According to HSE06+D3, a nanosheet of As2OS2 (space group P1, #1) (2 layers thick) has an electron affinity of 3.6 eV.
According to DFT-r2SCAN, a nanosheet of ordered W0.4Mo0.6Se2 has an electron affinity of 3.9 eV.
According to DFT-HSE06, a (11-20) slab of CdInSbSe (space group R3m, #160) (6.7-Å-thick slab) has an electron affinity of 3.8 eV.
According to DFT (LDA), the (010) surface of ScIn2N3 (space group Immm) (4.6 Å film) has an electron affinity of 3.9 eV.
According to optB86b-vdW, a (0 1 0) slab of Al2O3 (space group C2/c, #15) (5.7-Å-thick slab) has an electron affinity of 3.8 eV. Experimentally, Al2O3 (phase not stated) has an electron affinity of 1.35 eV.
According to BLYP+D3, a (11-20) slab of ordered CdS0.75Te0.25 (space group R3m, #160) (8.5-Å-thick slab) has an electron affinity of 3.6 eV.
According to MVS, a sheet of In3GaTeSe3 (space group Pm) (2 layers) (remark: doubtful) has an electron affinity of 3.7 eV.
At the sX-LDA level, a (0 0 1) slab of Ba5Sb4 (space group Cmce, #64) (18.0-Å-thick slab) shows an electron affinity of 2.0 eV.
At the DFT-PBEsol level, a (1 0 0) slab of Sr2CuCrO3S (space group P4/nmm, #129) (3.9-Å-thick slab) shows an electron affinity of 1.6 eV.
According to DFT-r2SCAN, the (11-20) surface of Cd2Hg2SSe3 (space group P3m1) (10.7 Å film) has an electron affinity of 4.6 eV.
At the DFT (LDA) level, the (11-20) surface of Cd4ZnSSe4 (space group R3m) (8.4 Å film) shows an electron affinity of 4.5 eV.
At the N12 level, a slab cut parallel to the (11-20) plane of PbSnTe2 (thickness ≈ 9 Å, indexed as {110} in the underlying cubic cell, S substituted for the outermost Te) shows an electron affinity of 3.3 eV.
At the DFT-HSE06 level, a (1 1 0) slab of Hg2As3Br (space group C2/c, #15) (12.1-Å-thick slab) shows an electron affinity of 4.3 eV.
At the DFT (LDA) level, a (11-20) slab of InAl3As3Sb (space group P3m1, #156) (6.2-Å-thick slab) shows an electron affinity of 4.5 eV.
According to HISS, a (11-20) slab of ordered In0.2Ga0.8P (space group R3m, #160) (3.9-Å-thick slab) has an electron affinity of 3.5 eV.
At the BEEF-vdW level, the (100) surface of CdHg4S2Se3 (space group Imm2) (6.4 Å film) shows an electron affinity of 4.8 eV.
At the DFT-HSE06 level, a (0 1 0) slab of In2AlNP2 (space group Imm2, #44) (3.9-Å-thick slab) shows an electron affinity of 3.6 eV.
At the DFT-r2SCAN level, a sheet of BiSeBr (remark: doubtful) shows an electron affinity of 4.5 eV.
At the rVV10 level, a sheet of TeAsI (space group P21/m) (3 layers) shows an electron affinity of 4.6 eV.
At the DFT-HSE06 level, a (1 0 0) slab of CsCaMnCl6 (space group C2, #5) (3.5-Å-thick slab) shows an electron affinity of 5.5 eV.
According to HISS, a (11-20) slab of InSnBr3 (space group R3c, #161) (4.0-Å-thick slab) has an electron affinity of 2.5 eV.
At the mTASK level, a (1 0 0) slab of IrSnSe (space group P2_1/c, #14) (11.8-Å-thick slab) shows an electron affinity of 3.5 eV.
At the DFT (LDA) level, a (0 1 0) slab of Sc3AsTe3 (space group P2_1/m, #11) (7.9-Å-thick slab) shows an electron affinity of 4.7 eV.
At the HSEsol level, the (100) surface of Na2InGaSe4 (space group I-4) (10.1 Å film) shows an electron affinity of 3.6 eV.